Cu2HgTeI2 (space group Cmc21, #36) | r²SCAN+rVV10 | theoretical density 6.65 g/cm3 | E_compound − E_competing phases 34 meV atom⁻¹ | crystal binding energy relative to isolated atoms 2.58 eV per atom
Li3Cd28VSe32 (space group R3, #146) | HSE | calculated energy band gap 1.3 eV
CuGe4Te4 (space group P-43m, #215), (100) surface | r²SCAN (remark: perhaps lowered by a distortion) | surface formation energy 0.2 J m⁻²
CsPb3O6 (space group Cmcm, #63) | r²SCAN | E_f -1.1 eV per atom